DFT results

Mn3Ga in Fm-3m; LAK (remark: not the ground state); density of electronic states g(E) within roughly 0.2 eV on either side of the Fermi level 0.865 states/eV per atom; average vF 3.754 10⁵ m/s; spin polarisation near the Fermi level -60.23 %; largest local magnetic moment (spin contribution) 3.880 μB [measured: Mn3Ga (D0_22, I4/mmm): ordered moment = 3.29 μB (for Mn, 2b site, total magnitude, tilted 21 deg from c-axis, neutron diffraction)]
Pt₂Au₃ in R3̄m, no. 166, at p = 8 GPa; WC; density of electronic states g(E) within roughly 0.2 eV on either side of the Fermi level 0.446 states/eV per atom
NiZn₂Al in P6₃/mmc, no. 194; DFT (PBEsol); density of electronic states g(E) within roughly 0.2 eV on either side of the Fermi level 0.257 states/eV per atom
CaZnGe in P6₃/mmc, no. 194; WC; density of electronic states g(E) within roughly 0.2 eV on either side of the Fermi level 0.210 states/eV per atom; G_VRH 46.03 GPa; aggregate Young's modulus Y (VRH) 110.2 GPa; c11 159.8 GPa; c12 39.39 GPa; c13 34.48 GPa
Co₄AgAl₅ in P4/mmm, no. 123; DFT (PBEsol); density of electronic states g(E) within roughly 0.2 eV on either side of the Fermi level 0.478 states/eV per atom; spin polarisation near the Fermi level 13.37 %; G_VRH 79.41 GPa; aggregate Young's modulus Y (VRH) 204.8 GPa; c11 271.9 GPa; c12 94.59 GPa
MoNi₃ in P6₃/mmc, no. 194; DFT (r2SCAN); density of electronic states g(E) within roughly 0.2 eV on either side of the Fermi level 0.972 states/eV per atom; G_VRH 98.89 GPa; aggregate Young's modulus Y (VRH) 262.2 GPa; relative energy vs. the Pmmn polymorph 63.53 meV/atom; Poisson's ratio (Voigt–Reuss–Hill average) 0.326; vL (polycrystal) 6.263 km/s
ScTa₂Ga₄ in I4/mmm, no. 139; DFT (PBEsol); density of electronic states g(E) within roughly 0.2 eV on either side of the Fermi level 0.390 states/eV per atom
rock-salt YSe in Fm3̄m, no. 225, ε_[001] = -0.8%, uniaxial; DFT (LDA); density of electronic states g(E) within roughly 0.2 eV on either side of the Fermi level 0.472 states/eV per atom; average vF 8.738 10⁵ m/s; strain energy 0.996 meV/atom; longitudinal stress in uniaxial tension (+) or compression (−) -1.857 GPa
Rb₂CuNiCl₆ in P3̄m1, no. 164, +2% (0001) biaxial strain, out-of-plane dimension fixed; DFT (PBEsol) (remark: doubtful: the average over energy may be far from the value at the Fermi level itself, and can even change the other way); density of electronic states g(E) within roughly 0.2 eV on either side of the Fermi level 0.792 states/eV per atom
CaPtAs₂ in Cmcm, no. 63; DFT (r2SCAN); density of electronic states g(E) within roughly 0.2 eV on either side of the Fermi level 0.295 states/eV per atom
Mo₂VSi₂ in P4/mbm, no. 127; LAK; density of electronic states g(E) within roughly 0.2 eV on either side of the Fermi level 0.651 states/eV per atom
Ti₄O₅ in I4/m, no. 87, +3% [001] uniaxial strain, lateral dimensions fixed; GFN1-xTB (tight binding); density of electronic states g(E) within roughly 0.2 eV on either side of the Fermi level 2.360 states/eV per atom; strain energy 5.474 meV/atom; longitudinal stress in uniaxial tension (+) or compression (−) 4.697 GPa